Compound	Space group	Case	Method	Remark	Result
Ta6Nb5	C2/m	(001) facet, d_slab = 18.5 Å	DFT (PBEsol)	-	E_vac − E_F 3.95 eV
Nb5Sn	Cmmm	(100) facet, d_slab = 9.2 Å	hybrid DFT (HSE06)	-	computed bandgap 0.00 eV
Pt7AlGe2	I4/mmm	(100) facet, d_slab = 6.0 Å	DFT (LDA)	doubtful: it includes the strain energy of another functional's geometry	surface energy σ 2.07 J/m²
NbWMo2Si2Ge6	Imm2	-	DFT (LDA)	-	D(E) averaged from about 0.4 eV below to about 0.4 eV above E_F 0.293 states/eV per atom; excess enthalpy over a mechanical mixture of Amm2 WMoSiGe3 and Amm2 NbMoSiGe3 -0.986 meV/atom
Ta2VRu5	Pbam	(100) facet, d_slab = 13.3 Å	DFT (PBEsol)	-	E_vac − E_F 4.17 eV
Pb3Sn2S4Se	C2	Bi substituting for Pb (site 3 of 3), 1 in 15	DFT (r2SCAN)	doubtful	energy of substitution 1.10 eV
Ba8AgAs5	I-4	-	SevenNet-l3i5 (machine-learned potential)	-	heat of formation -1.03 eV atom⁻¹
HfNb3WC5	R3m	neutral C monovacancy (VC) (site 4 of 5), periodic cell with 40 atoms	optB88-vdW	-	D(E) averaged from about 0.4 eV below to about 0.4 eV above E_F 0.339 states/eV per atom
Mo5Ag2	I4/mmm	-	r2SCAN+SOC	-	D(E) averaged from about 0.4 eV below to about 0.4 eV above E_F 0.784 states/eV per atom
Zr4TaNb4V3N4	I4mm	-	DFT (r2SCAN)	-	D(E) averaged from about 0.4 eV below to about 0.4 eV above E_F 0.756 states/eV per atom; excess enthalpy over a mechanical mixture of P4mm ZrTaNbN and P4mm ZrNbVN -1.035 meV/atom
Be3Cd12As2Se13	I-4	long dopant–dopant distance	DFT (r2SCAN)	doubtful: the moment doesn't fit the electron count, so bands are partly filled on this k-mesh	total spin magnetic moment of the cell 1.852 μ_B; max. atomic spin moment m_s 0.283 μ_B
YTi2Ir2	I4/mmm	(100) facet, d_slab = 8.4 Å	DFT (r2SCAN)	-	surface energy σ 1.89 J/m²
TaNb3Mo4	Pmmm	neutral Mo monovacancy (VMo) (next to 4 Nb and 4 Ta), periodic cell with 32 atoms	DFT (r2SCAN)	-	average nearest-neighbor outward relaxation at the defect site -0.040 Å; maximum atomic displacement in the host lattice 0.046 Å
NbCuAl	I4mm	-	HSE12s	-	D(E) averaged from about 0.4 eV below to about 0.4 eV above E_F 0.297 states/eV per atom
Zr3AlC2 MAX phase	-	Pb dopant on a Zr site (PbZr) (6-fold site), on 1 of 18 sublattice sites	DFT (LDA)	-	D(E) averaged from about 0.4 eV below to about 0.4 eV above E_F 0.364 states/eV per atom
ZnGaBi	F-43m	(110) facet, d_slab = 18.6 Å	rev-vdW-DF2	-	computed bandgap 0.00 eV
Hf2S3Te	Pm	sheet, 1 layer	rev-vdW-DF2	-	heat of formation -1.48 eV atom⁻¹
Ta2NbP	-	(010) surface slab, approximately 14 Å thick, indexed in the ordered unit cell, with V on the outermost Nb sites	HSE03	-	D(E) averaged from about 0.2 eV below to about 0.2 eV above E_F 0.620 states/eV per atom
LiCaGaN2	P21/c	(010) surface, 3.4 Å film	DFT (PBEsol)	-	surface energy σ 1.29 J/m²
Ta5Nb3N8	Amm2	-	r2SCAN+D3(BJ)+SOC	-	heat of formation -1.33 eV atom⁻¹
Sc3SiSe2	C2/c	-	PET-OMat-S (machine-learned potential)	-	compression modulus 79 GPa
Sc3Pd2Zn7	C2/m	Ni substituting for Pd, 1 in 6	DFT (PBEsol)	-	energy of substitution 0.75 eV
InAl2As3	Cc	-	AM05	-	m_h* (harmonic average over directions) 0.179 m₀
MoW3Pt4	Fmm2	-	PET-OMAD-S (machine-learned potential)	-	shear modulus (VRH average) 145.9 GPa; Young's modulus E in the Hill approximation 377.0 GPa; highest Gamma-point phonon wavenumber of the calculated cell 210.9 cm⁻¹; excess enthalpy over a mechanical mixture of Pmma MoPt and Pmma WPt -1.542 meV/atom; ν_H 0.292; longitudinal sound velocity v_l (polycrystalline) 5.014 km/s
CaCuAs	P-6m2	neutral Ca vacancy, 24-atom cell	DFT (PBEsol)	-	D(E) averaged from about 0.4 eV below to about 0.4 eV above E_F 0.290 states/eV per atom
Cs2MgFeC6N6	Fm-3m	neutral C monovacancy (VC), periodic cell with 32 atoms	DFT (r2SCAN)	-	total spin magnetic moment of the cell 2 μ_B; max. atomic spin moment m_s 1.100 μ_B
Pt4NiAl2Co3	Amm2	-	DFT (PBEsol)	-	volume 12.9 A^3/atom
ZrTi3Ge2	I4mm	(100) facet, d_slab = 7.4 Å	r2SCAN+SOC	-	computed bandgap 0.00 eV
Cd2Ga8P8SeS	Pm	-	SCAN	doubtful: it includes the strain energy of another functional's geometry	excess enthalpy over a mechanical mixture of R3m CdGa4P4S and R3m CdGa4P4Se 0.193 meV/atom
germanium monoxide	Imm2	atomically thin sheet, 2 layers thick	hybrid DFT (HSE06)	-	ionisation energy 6.28 eV
Y4Zr3O12	P-1	-	hybrid DFT (HSE06)	-	computed bandgap 5.77 eV
LaY2Pd9	P4/mmm	neutral N interstitial (N(i)), pure-element reservoirs, 24-atom supercell	hybrid DFT (HSE06)	doubtful: it includes the strain energy of another functional's geometry	E_f 2.13 eV